Computed values

AgCuOS (P2$_{1}$/m, monoclinic) by r²SCAN => nearest-neighbour Cu–O distance 1.90 Å, nearest-neighbour Cu–S distance 2.36 Å, nearest-neighbour Ag–S distance 2.60 Å
Ag7Zn2Sn2 (Cm) by r²SCAN => shortest Zn–Zn distance 2.75 Å, nearest-neighbour Ag–Zn distance 2.76 Å, shortest Ag–Ag distance 2.82 Å, nearest-neighbour Ag–Sn distance 2.84 Å
Na$_{2}$EuInSb$_{2}$ (Pmc2$_{1}$, orthorhombic) by r²SCAN+rVV10 => nearest-neighbour In–Sb distance 2.93 Å, nearest-neighbour Na–Sb distance 3.07 Å, nearest-neighbour Eu–Sb distance 3.28 Å
CsNbWO$_{6}$ (Imma, orthorhombic) by r²SCAN => nearest-neighbour W–O distance 1.90 Å, nearest-neighbour Nb–O distance 1.96 Å, nearest-neighbour Cs–O distance 3.23 Å
InCrS3 (Cmc21) by r²SCAN+rVV10 => nearest-neighbour In–S distance 2.40 Å, nearest-neighbour Cr–S distance 2.42 Å
LaNiSi (P-6m2) by r²SCAN => nearest-neighbour Ni–Si distance 2.33 Å, nearest-neighbour La–Ni distance 3.20 Å
SrCu$_{2}$GeSe$_{4}$ (I222, orthorhombic) by r²SCAN => nearest-neighbour Cu–Se distance 2.32 Å, nearest-neighbour Ge–Se distance 2.38 Å, nearest-neighbour Sr–Se distance 3.28 Å
Ba5Er8Zn4O21 (I4/m) by r²SCAN => nearest-neighbour Zn–O distance 1.97 Å, nearest-neighbour Er–O distance 2.26 Å, nearest-neighbour Ba–O distance 2.64 Å
AuZn6Ga2 (Immm) by r²SCAN => nearest-neighbour Zn–Ga distance 2.56 Å, nearest-neighbour Au–Zn distance 2.60 Å
CuAuTe$_{2}$Se$_{2}$ (P2/c, monoclinic) by r²SCAN => nearest-neighbour Cu–Se distance 2.45 Å, nearest-neighbour Au–Se distance 2.55 Å, nearest-neighbour Te–Se distance 2.62 Å
C$_{12}$H$_{11}$BrN$_{2}$O$_{2}$S (P$\bar{1}$, triclinic) by r²SCAN+rVV10 => nearest-neighbour C–S distance 1.72 Å, nearest-neighbour H–Br distance 2.27 Å
MgInSn2 (P4/mmm) by r²SCAN => nearest-neighbour Mg–Sn distance 3.14 Å, shortest In–In distance 3.35 Å
CrSeS (R3m, rhombohedral) by r²SCAN+rVV10 => nearest-neighbour Cr–S distance 2.32 Å, nearest-neighbour Cr–Se distance 2.52 Å
ordered Sr$_{0.25}$Ca$_{0.75}$TiO$_{3}$ (Pm, monoclinic) by r²SCAN => nearest-neighbour Ti–O distance 1.90 Å, nearest-neighbour Ca–O distance 2.34 Å, nearest-neighbour Sr–O distance 2.45 Å
Cs$_{2}$KHgBr$_{5}$ (Cmc2$_{1}$, orthorhombic) by r²SCAN+rVV10 => nearest-neighbour Hg–Br distance 2.64 Å, nearest-neighbour K–Br distance 3.17 Å, nearest-neighbour Cs–Br distance 3.47 Å
PtNb$_{4}$S$_{8}$ (P6$_{3}$/mmc, hexagonal) by r²SCAN => nearest-neighbour Nb–S distance 2.45 Å, nearest-neighbour Pt–S distance 2.47 Å
ordered SrIn$_{0.2}$Ga$_{0.8}$ (P4/mmm, tetragonal) by r²SCAN => nearest-neighbour Sr–Ga distance 3.37 Å, nearest-neighbour Sr–In distance 3.50 Å
ScMnCoC$_{2}$ (I$\bar{4}$m2, tetragonal) by r²SCAN => nearest-neighbour Co–C distance 1.91 Å, nearest-neighbour Mn–C distance 1.91 Å, nearest-neighbour Sc–C distance 2.76 Å
Cu3V4Se8 (Cm) by r²SCAN => nearest-neighbour Cu–Se distance 2.32 Å, nearest-neighbour V–Se distance 2.45 Å
Ag$_{2}$CuMnO$_{4}$ (P2/m, monoclinic) by r²SCAN+U => nearest-neighbour Mn–O distance 1.86 Å, nearest-neighbour Cu–O distance 1.98 Å, nearest-neighbour Ag–O distance 2.04 Å
FeNi3P2 (Ibam) by r²SCAN => nearest-neighbour Ni–P distance 2.13 Å, nearest-neighbour Fe–P distance 2.17 Å
Sn$_{2}$P$_{3}$O$_{10}$ (P2$_{1}$/m, monoclinic) by r²SCAN => nearest-neighbour P–O distance 1.50 Å, nearest-neighbour Sn–O distance 2.08 Å
ScAuZn3 (Imm2) by r²SCAN => shortest Zn–Zn distance 2.40 Å, nearest-neighbour Au–Zn distance 2.49 Å, nearest-neighbour Sc–Zn distance 2.85 Å
Zr$_{2}$PdIn (P4/mmm, tetragonal) by r²SCAN => nearest-neighbour Zr–Pd distance 2.90 Å, shortest In–In distance 3.12 Å
La$_{2}$AuSb$_{4}$ (P$\bar{4}$m2, tetragonal) by r²SCAN+rVV10 => nearest-neighbour Au–Sb distance 2.70 Å, shortest Sb–Sb distance 3.18 Å, nearest-neighbour La–Au distance 3.30 Å
Y2SnC (R-3m) by r²SCAN => nearest-neighbour Y–C distance 2.49 Å, nearest-neighbour Y–Sn distance 3.33 Å
La$_{3}$Ni$_{2}$Rh$_{7}$ (R$\bar{3}$m, rhombohedral) by r²SCAN => nearest-neighbour Ni–Rh distance 2.51 Å, shortest Rh–Rh distance 2.65 Å, nearest-neighbour La–Ni distance 3.07 Å, nearest-neighbour La–Rh distance 3.08 Å
BaSr2Al2Sb4 (C2/m) by r²SCAN+rVV10 => nearest-neighbour Al–Sb distance 2.68 Å, nearest-neighbour Sr–Sb distance 3.36 Å, nearest-neighbour Ba–Sb distance 3.39 Å
ordered Ba$_{0.05}$Sr$_{0.95}$ (P4/mmm, tetragonal) by r²SCAN => shortest Sr–Sr distance 4.32 Å, nearest-neighbour Ba–Sr distance 4.33 Å
VZn (Cmme) by r²SCAN => shortest V–V distance 2.57 Å, shortest Zn–Zn distance 2.57 Å
SrMg$_{30}$CrO$_{32}$ (P4/mmm, tetragonal) by r²SCAN+U => nearest-neighbour Cr–O distance 1.96 Å, nearest-neighbour Mg–O distance 1.96 Å, nearest-neighbour Sr–O distance 2.28 Å
CdSb$_{4}$Se$_{7}$ (P$\bar{3}$m1, trigonal) by r²SCAN+rVV10 => nearest-neighbour Sb–Se distance 2.78 Å, nearest-neighbour Cd–Se distance 2.82 Å